Computed values

When Ni2Co(PO4)2 (P21, No. 4) is calculated with r2SCAN+U, the volume is 10.9 Å³ per atom.
When the point defect He_{i} in Hf4GaC2 (Cmcm, No. 63) is calculated with DFT (r2SCAN) (remark: in a cell of 28 atoms), the binding energy of one added He atom is -2.72 eV and the volume that one added He atom takes up is 2.7 Å³.